Simulation summary

compound, system, functional, remark, result
"Co native oxide surface model: wurtzite CoO(0001), 5.7 OH/nm², all bridging", "reaction Ru(EtCp)2 → C14H17Ru* + H* (by C-H scission, and then H2O leaves to the gas; Ru(EtCp)2 = bis(ethylcyclopentadienyl)ruthenium) at a full inhibitor layer of 3-hexyne (bound by hexyne + H* → C6H11*; 2.8 per nm²), less one molecule per cell,, 1.40 nm² surface unit cell, gas-phase pressure of 10 Pa", transition-state theory on optB88-vdW//r2SCAN+rVV10, not checked against measurements; this method nearly closes the oxide's gap; with estimated vibrations, "Arrhenius activation energy for reaction from the adsorbed state (250 °C) 1.33 eV; log10 k_fwd (k_fwd in s⁻¹, adsorbed reactant) at 250 °C -0.7; decadic logarithm of the reverse reaction rate constant, k in s⁻¹, at 250 °C 9.3; Arrhenius activation energy of the gaseous product's desorption step, 250 °C 0.87 eV; log10 k_des (k_des in s⁻¹) for the gaseous product at 250 °C 8.8; log10 γ (γ = reaction probability per collision) at 250 °C -9.4"
bare Cu(111), "reaction HfCp(OMe)3 → Hf(C5H5)(OMe)2* + OMe* (HfCp(OMe)3 = (cyclopentadienyl)trimethoxohafnium) at a full inhibitor layer of acetic acid (bound by AcOH → C2H3O2* + ½ H2; 6.7 per nm²), 1.48 nm² cell, gas at 10 Pa", transition-state theory on rev-vdW-DF2//r2SCAN+rVV10, "not checked against measurements; an unconfirmed saddle; the inhibitors move aside, over an unknown barrier; with estimated vibrations", "Arrhenius activation energy for reaction from the adsorbed state (250 °C) 2.24 eV; log10 k_fwd (k_fwd in s⁻¹, adsorbed reactant) at 250 °C -11.1; decadic logarithm of the reverse reaction rate constant, k in s⁻¹, at 250 °C -2.7; log10 γ (γ = reaction probability per collision) at 250 °C -26.9"
"Si0.5Ge0.5(100), with OH on each dimer's Si and H on its Ge, on alternate sides of the row", "reaction Ge-H* + Ru(tmm)(CO)3 → Ge-Ru(CO)3(tmm·H)* (Ru(tmm)(CO)3 = tricarbonyl(trimethylenemethane)ruthenium), 1.22 nm² cell, gas at 10 Pa", transition-state theory on rev-vdW-DF2//r2SCAN+rVV10, this method missed its lab check on sticking probabilities; one random arrangement of the alloy, "Arrhenius activation energy for reaction from the adsorbed state (250 °C) 1.58 eV; log10 k_fwd (k_fwd in s⁻¹, adsorbed reactant) at 250 °C -2.4; decadic logarithm of the reverse reaction rate constant, k in s⁻¹, at 250 °C -3.9; log10 γ (γ = reaction probability per collision) at 250 °C -15.7"
(101) face of α-cristobalite (SiO2) bearing 4.9 single silanol groups per square nanometer, "reaction Ru(PhEt)(Et-chd) → Ru(PhEt)* + Et-chd (with further changes of bonds; Ru(PhEt)(Et-chd) = (1-ethyl-1,4-cyclohexadiene)(ethylbenzene)ruthenium), 1.63 nm² surface unit cell, gas-phase pressure of 10 Pa", transition-state theory on ωB97M-V//r2SCAN+rVV10, r2SCAN+rVV10 missed its lab check on sticking probabilities; a lower path may exist; other bonds change too; the saddle covers only part of the step; the saddle may be that of another motion; with estimated vibrations, "Arrhenius activation energy for reaction from the adsorbed state (250 °C) 1.81 eV; log10 k_fwd (k_fwd in s⁻¹, adsorbed reactant) at 250 °C -4.7; decadic logarithm of the reverse reaction rate constant, k in s⁻¹, at 250 °C 7.5; log10 γ (γ = reaction probability per collision) at 250 °C -14.2"
clean TiN(100), "reaction Mo(CO)6 → Mo(CO)5* + CO* at a full inhibitor layer of thiophene (bound by thiophene → C4H3S* + ½ H2; 3.9 per nm²), less one molecule per cell,, 1.78 nm² surface unit cell, gas-phase pressure of 10 Pa", transition-state theory on rev-vdW-DF2//r2SCAN+rVV10, "not checked against measurements; the inhibitors move aside, over an unknown barrier; with estimated vibrations", "Arrhenius activation energy for reaction from the adsorbed state (250 °C) 1.11 eV; log10 k_fwd (k_fwd in s⁻¹, adsorbed reactant) at 250 °C 2.3; lg(r_f / s⁻¹) per site, reverse reaction excluded, T = 250 °C -4.9"
clean Mo(110) surface, "reaction Si(OH)(OtBu)3 → Si(OtBu)3* + OH* (Si(OH)(OtBu)3 = tris(tert-butoxy)(hydroxy)silane) at a full inhibitor layer of (dimethylamino)trimethylsilane (bound by SiMe3(NMe2) → SiC5H14N* + ½ H2; 2.0 per nm²), 1.54 nm² surface unit cell, gas-phase pressure of 10 Pa", transition-state theory on rev-vdW-DF2//r2SCAN+rVV10, "not checked against measurements; from a constrained structure, not a true saddle; the inhibitors move aside, over an unknown barrier; with estimated vibrations", "Arrhenius activation energy for reaction from the adsorbed state (250 °C) 1.63 eV; log10 k_fwd (k_fwd in s⁻¹, adsorbed reactant) at 250 °C -3.6; log10 γ (γ = reaction probability per collision) at 250 °C -18.0"
"bare tetragonal W2N(001), of the β-Mo2N type", "reaction Ru(tmm)(CO)3 → C7H5O3Ru* + H* (by C-H scission, on the surface's metal atoms; Ru(tmm)(CO)3 = tricarbonyl(trimethylenemethane)ruthenium), 1.46 nm² cell, gas at 10 Pa", transition-state theory on rev-vdW-DF2//r2SCAN+rVV10, this method missed its lab check on sticking probabilities; its electronic state is in doubt; the adsorbed molecule has a nearly broken bond; the slab has a lower form, "Arrhenius activation energy for reaction from the adsorbed state (250 °C) 0.49 eV; log10 k_fwd (k_fwd in s⁻¹, adsorbed reactant) at 250 °C 8.3"
"chlorinated (-111) surface of monoclinic HfO2 with terminal and bridging Cl coverages of 2.3 and 6.9 nm⁻², respectively", "reaction Cl* + Hf(OtBu)4 → OtBu* + HfCl(OtBu)3 (Hf(OtBu)4 = tetrakis(tert-butoxo)hafnium), 1.31 nm² surface unit cell, gas-phase pressure of 10 Pa", transition-state theory on rev-vdW-DF2//r2SCAN+rVV10, this method missed its lab check on sticking probabilities; a higher saddle may lie on the way; crowded by its periodic images; includes the strain of a crowded layer, "Arrhenius activation energy for reaction from the adsorbed state (250 °C) 2.24 eV; log10 k_fwd (k_fwd in s⁻¹, adsorbed reactant) at 250 °C -12.9; decadic logarithm of the reverse reaction rate constant, k in s⁻¹, at 250 °C -12.6; log10 γ (γ = reaction probability per collision) at 250 °C -24.7"
clean Pt(111) surface, "reaction [C4H9O3P]H* + HfCl4 → [C4H9O3P]HfCl3* + HCl at a full inhibitor layer of butylphosphonic acid (bound by BuPO3H2 → PC4H10O3* + ½ H2; 4.8 per nm²), 1.67 nm² surface unit cell, gas-phase pressure of 10 Pa", transition-state theory on optB88-vdW//r2SCAN+rVV10, "not checked against measurements; from a constrained structure, not a true saddle; with estimated vibrations", "Arrhenius activation energy for reaction from the adsorbed state (250 °C) 0.72 eV; log10 k_fwd (k_fwd in s⁻¹, adsorbed reactant) at 250 °C 6.2; log10 γ (γ = reaction probability per collision) at 250 °C -2.4"
"AlN(0001), with NH2 on three in four of the top Al atoms and NH3 on the rest, carrying the product of N-H* + Ru(dmpd)2 → N-Ru(dmpd)* + Hdmpd", "reaction Ru(dmpd)* + H2 → RuH* + Hdmpd, 1.00 nm² surface unit cell, gas-phase pressure of 10 Pa", transition-state theory on HSE06-D3(BJ)//r2SCAN+rVV10, not checked against measurements; the polar slab has an unscreened field; the precursor's own reaction is doubtful; the reference surface relaxed to a lower form; the saddle may be that of another motion, "Arrhenius activation energy for reaction from the adsorbed state (250 °C) 1.34 eV; log10 k_fwd (k_fwd in s⁻¹, adsorbed reactant) at 250 °C -0.4; decadic logarithm of the reverse reaction rate constant, k in s⁻¹, at 250 °C 7.2; lg(r_f / s⁻¹) per site, reverse reaction excluded, T = 250 °C -7.1"
"β-Si3N4(0001) with 6.0 OH and 6.0 NH per nm², carrying the product of O-H* + Mo(MeCp)(CO)2(NO) → O-Mo(CO)2(NO)* + MeCpH", "reaction Mo(CO)2(NO)* + H2 → Mo(CO)(NO)(H2)* + CO, 1.50 nm² surface unit cell, gas-phase pressure of 10 Pa", transition-state theory on r2SCAN+rVV10, not checked against measurements; a higher saddle may lie on the way; the precursor's own reaction is doubtful; the saddle may be that of another motion; the slab has a lower form, "Arrhenius activation energy for reaction from the adsorbed state (250 °C) 1.34 eV; log₁₀ of the Arrhenius prefactor for the surface reaction starting from the adsorbed state, in s⁻¹, at 250 °C 14.2; log10 k_fwd (k_fwd in s⁻¹, adsorbed reactant) at 250 °C 1.3; decadic logarithm of the reverse reaction rate constant, k in s⁻¹, at 250 °C 12.3; log10 γ (γ = reaction probability per collision) at 250 °C -12.6"
"amorphous WO3 with 4.1 OH per nm² (a model of tungsten's native oxide), carrying the product of O-H* + Ru(EtCp)(NC4H4) → O-Ru(EtCp)* + pyrrole", "reaction Ru(EtCp)* + H2 → RuH(EtCp)* + H* (with that H on an atom that held the fragment), 1.46 nm² surface unit cell, gas-phase pressure of 10 Pa", transition-state theory on HSE06-D3(BJ)//r2SCAN+rVV10, not checked against measurements; includes a rearrangement of the surface; one patch of a glass that a learned potential made; the reference surface relaxed to a lower form, "Arrhenius activation energy for reaction from the adsorbed state (250 °C) 1.49 eV; log10 k_fwd (k_fwd in s⁻¹, adsorbed reactant) at 250 °C -1.3; lg(r_f / s⁻¹) per site, reverse reaction excluded, T = 250 °C -6.4"
clean Ru(0001) surface, "reaction [C4H10O3P]H* + HfCl4 → [C4H10O3P]HfCl3* + HCl at a full inhibitor layer of butylphosphonic acid (bound by BuPO3H2 → PC4H10O3* + ½ H2; 5.7 per nm²), less one molecule per cell,, 1.57 nm² surface unit cell, gas-phase pressure of 10 Pa", transition-state theory on optB88-vdW//r2SCAN+rVV10, "not checked against measurements; a higher saddle may lie on the way; from a constrained structure, not a true saddle; the reference layer relaxed to a lower form; the top may be a constrained point on the way into the layer; with estimated vibrations", "Arrhenius activation energy for reaction from the adsorbed state (250 °C) 1.33 eV; log10 k_fwd (k_fwd in s⁻¹, adsorbed reactant) at 250 °C -0.5; decadic logarithm of the reverse reaction rate constant, k in s⁻¹, at 250 °C -13.6; log10 γ (γ = reaction probability per collision) at 250 °C -13.5"
amorphous TiO2 (4.1 OH/nm²) after the reaction Mo(C6H6)2 → Mo(C6H6)* + C6H6, "reaction Mo(C6H6)* + H2 → Mo(H2)* + C6H6 (with the co-reactant's H-H bond parted), 1.46 nm² surface unit cell, gas-phase pressure of 10 Pa", transition-state theory on r2SCAN+rVV10, not checked against measurements; a lower path may exist; a spin crossing wasn't calculated; one patch of a glass that a learned potential made; the precursor's own reaction is doubtful, "Arrhenius activation energy for reaction from the adsorbed state (250 °C) 1.02 eV; log₁₀ of the Arrhenius prefactor for the surface reaction starting from the adsorbed state, in s⁻¹, at 250 °C 13.0; log10 k_fwd (k_fwd in s⁻¹, adsorbed reactant) at 250 °C 3.2; log10 γ (γ = reaction probability per collision) at 250 °C -9.4"
clean W(110) surface, "reaction HfCp(OMe)3 → C8H13HfO3* + H* (by C-H scission; HfCp(OMe)3 = (cyclopentadienyl)trimethoxohafnium) at a full inhibitor layer of butanethiol (bound by BuSH → C4H9S* + ½ H2; 6.1 per nm²), less one molecule per cell,, 1.48 nm² surface unit cell, gas-phase pressure of 10 Pa", transition-state theory on optB88-vdW//r2SCAN+rVV10, "not checked against measurements; an unconfirmed saddle; the inhibitors move aside, over an unknown barrier; the reference layer relaxed to a lower form; with estimated vibrations", "Arrhenius activation energy for reaction from the adsorbed state (250 °C) 2.10 eV; log10 k_fwd (k_fwd in s⁻¹, adsorbed reactant) at 250 °C -13.1; decadic logarithm of the reverse reaction rate constant, k in s⁻¹, at 250 °C 4.9; log10 γ (γ = reaction probability per collision) at 250 °C -23.3"
"bare Ge(100), with buckled dimers (p(2×2))", "reaction Si2H6 → SiH2(SiH3)* + H*, 1.28 nm² cell, gas at 10 Pa", transition-state theory on optB88-vdW//r2SCAN+rVV10, r2SCAN+rVV10 missed its lab check on sticking probabilities; a lower path may exist, "Arrhenius activation energy for reaction from the adsorbed state (250 °C) 0.56 eV; log10 k_fwd (k_fwd in s⁻¹, adsorbed reactant) at 250 °C 5.9; decadic logarithm of the reverse reaction rate constant, k in s⁻¹, at 250 °C 0.5; lg(r_f / s⁻¹) per site, reverse reaction excluded, T = 250 °C -0.6"
θ-TaN(0001) surface with NH at full coverage in place of the next N layer, "reaction N-H* + SiMe3(NMe2) → N-SiMe3* + HNMe2 (SiMe3(NMe2) = (dimethylamino)trimethylsilane), 0.89 nm² surface unit cell, gas-phase pressure of 10 Pa", transition-state theory on optB88-vdW//r2SCAN+rVV10, r2SCAN+rVV10 missed its lab check on sticking probabilities; a structure isn't fully relaxed; its electronic state is in doubt, "Arrhenius activation energy for reaction from the adsorbed state (250 °C) 2.96 eV; log10 k_fwd (k_fwd in s⁻¹, adsorbed reactant) at 250 °C -18.9; decadic logarithm of the reverse reaction rate constant, k in s⁻¹, at 250 °C -17.9; log10 γ (γ = reaction probability per collision) at 250 °C -29.9"
a-Al2O3 (7.2 OH/nm²), "reaction C10H23OSi* + H2 → C10H24OSi + H* at a full inhibitor layer of (dimethylamino)dimethyl(octyl)silane (bound by SiMe2(nOct)(NMe2) + H* → SiC10H23* + C2H7N; 2.7 per nm²), 1.11 nm² surface unit cell, gas-phase pressure of 10 Pa", transition-state theory on optB88-vdW//r2SCAN+rVV10, r2SCAN+rVV10 missed its lab check on layers' densities and losses; crowded by its periodic images; includes a surface proton's move; one patch of a glass that a learned potential made; the slab has a lower form, "Arrhenius activation energy for reaction from the adsorbed state (250 °C) 1.83 eV; log10 k_fwd (k_fwd in s⁻¹, adsorbed reactant) at 250 °C -6.1"
"SiC (4H polytype, (0001) surface, one OH bound to each top Si)", "reaction O-H* + Hf(MeCp)2Me(OMe) → O-Hf(MeCp)2(OMe)* + CH4 (Hf(MeCp)2Me(OMe) = methoxo(methyl)bis(methylcyclopentadienyl)hafnium), 0.98 nm² surface unit cell, gas-phase pressure of 10 Pa", transition-state theory on ωB97M-V//r2SCAN+rVV10, r2SCAN+rVV10 missed its lab check on sticking probabilities; on the hexagonally stacked one of this polytype's two terraces; the saddle may be that of another motion, "Arrhenius activation energy for reaction from the adsorbed state (250 °C) 1.35 eV; log10 k_fwd (k_fwd in s⁻¹, adsorbed reactant) at 250 °C -2.6; decadic logarithm of the reverse reaction rate constant, k in s⁻¹, at 250 °C -6.3; log10 γ (γ = reaction probability per collision) at 250 °C -13.4"
"hydroxylated hexagonal La2O3(0001), with 10.0 OH per nm²", "reaction [C4H9S]* + Ru(EtCp)2 → EtCp* + [C4H9S]Ru(EtCp) (Ru(EtCp)2 = bis(ethylcyclopentadienyl)ruthenium) at a full inhibitor layer of butanethiol (bound by BuSH + OH* → C4H9S* + H2O; 5.8 per nm²), less one molecule per cell,, 1.20 nm² cell, gas at 10 Pa", transition-state theory on r2SCAN+rVV10, "not checked against measurements; from a constrained structure, not a true saddle; other bonds change too; the slab has a lower form; the surface has many forms, and lower ones may exist; with estimated vibrations", "Arrhenius activation energy for reaction from the adsorbed state (250 °C) 6.30 eV; log₁₀ of the Arrhenius prefactor for the surface reaction starting from the adsorbed state, in s⁻¹, at 250 °C 12.8; log10 k_fwd (k_fwd in s⁻¹, adsorbed reactant) at 250 °C -47.9; log10 γ (γ = reaction probability per collision) at 250 °C -59.5"
"hydroxylated monoclinic ZrO2(-111), with 4.5 bridging OH per nm²", "reaction [C4H10O3P]H* + Hf(NMe2)4 → [C4H10O3P]Hf(NMe2)3* + HNMe2 (Hf(NMe2)4 = tetrakis(dimethylamido)hafnium) at a full inhibitor layer of butylphosphonic acid (bound by BuPO3H2 + OH* → PC4H10O3* + H2O; 4.5 per nm²), less one molecule per cell,, 1.33 nm² cell, gas at 10 Pa", transition-state theory on HSE06-D3(BJ)//r2SCAN+rVV10, not checked against measurements; the reference layer relaxed to a lower form; the top may be a constrained point on the way into the layer; with estimated vibrations, "Arrhenius activation energy for reaction from the adsorbed state (250 °C) 0.20 eV; log10 k_fwd (k_fwd in s⁻¹, adsorbed reactant) at 250 °C 9.1; log10 γ (γ = reaction probability per collision) at 250 °C -2.4"
disordered RuO2 on Ru(0001) with an OH density of 3.8 nm⁻² (ruthenium native-oxide model), "reaction O-H* + Mo(NMe2)4 → O-Mo(NMe2)3* + HNMe2 (Mo(NMe2)4 = tetrakis(dimethylamido)molybdenum), 1.57 nm² surface unit cell, gas-phase pressure of 10 Pa", transition-state theory on r2SCAN+rVV10, this method missed its lab check on sticking probabilities; a lower path may exist; includes a change of the surface's moments; includes a rearrangement of the surface; one patch of a glass that a learned potential made, "Arrhenius activation energy for reaction from the adsorbed state (250 °C) 0.06 eV; log₁₀ of the Arrhenius prefactor for the surface reaction starting from the adsorbed state, in s⁻¹, at 250 °C 13.1; log10 k_fwd (k_fwd in s⁻¹, adsorbed reactant) at 250 °C 12.5"
"amorphous MoO3 slab with a surface OH density of 4.1 per nm², modeling the native oxide on molybdenum", "reaction [C4H10O3P]* + Ru(tmm)(CO)3 → [C4H10O3P]Ru(tmm)(CO)2* + CO (Ru(tmm)(CO)3 = tricarbonyl(trimethylenemethane)ruthenium) at a full inhibitor layer of butylphosphonic acid (bound by BuPO3H2 + OH* → PC4H10O3* + H2O; 3.4 per nm²), less one molecule per cell,, 1.46 nm² surface unit cell, gas-phase pressure of 10 Pa", transition-state theory on r2SCAN+rVV10, "not checked against measurements; a structure isn't fully relaxed; from a constrained structure, not a true saddle; its electronic state is in doubt; may be too low, as electrons probably enter the slab's coarsely sampled conduction band; one patch of a glass that a learned potential made; the reference layer relaxed to a lower form; with estimated vibrations", "Arrhenius activation energy for reaction from the adsorbed state (250 °C) 1.79 eV; log₁₀ of the Arrhenius prefactor for the surface reaction starting from the adsorbed state, in s⁻¹, at 250 °C 13.2; log10 k_fwd (k_fwd in s⁻¹, adsorbed reactant) at 250 °C -4.1; decadic logarithm of the reverse reaction rate constant, k in s⁻¹, at 250 °C 6.9; log10 γ (γ = reaction probability per collision) at 250 °C -16.8"
H/Si(110) (1 H on each first-layer Si), "reaction Ru(tmm)(CO)3 → Ru(tmm)(CO)2* + CO (Ru(tmm)(CO)3 = tricarbonyl(trimethylenemethane)ruthenium), 1.25 nm² surface unit cell, gas-phase pressure of 10 Pa", transition-state theory on optB88-vdW//r2SCAN+rVV10, r2SCAN+rVV10 missed its lab check on sticking probabilities, "Arrhenius activation energy for reaction from the adsorbed state (250 °C) 1.67 eV; log10 k_fwd (k_fwd in s⁻¹, adsorbed reactant) at 250 °C -3.0; decadic logarithm of the reverse reaction rate constant, k in s⁻¹, at 250 °C 4.1; log10 γ (γ = reaction probability per collision) at 250 °C -16.0"
clean Co(0001) surface, "reaction Ru(tmm)(CO)3 → C7H5O3Ru* + H* (by C-H scission; Ru(tmm)(CO)3 = tricarbonyl(trimethylenemethane)ruthenium) at a full inhibitor layer of butanal (bound by butanal → C4H7O* + ½ H2; 6.1 per nm²), 1.47 nm² surface unit cell, gas-phase pressure of 10 Pa", transition-state theory on rev-vdW-DF2//r2SCAN+rVV10, "not checked against measurements; a structure isn't fully relaxed; from a constrained structure, not a true saddle; the inhibitors move aside, over an unknown barrier; with estimated vibrations", "Arrhenius activation energy for reaction from the adsorbed state (250 °C) 4.59 eV; log10 k_fwd (k_fwd in s⁻¹, adsorbed reactant) at 250 °C -31.9; log10 γ (γ = reaction probability per collision) at 250 °C -47.5"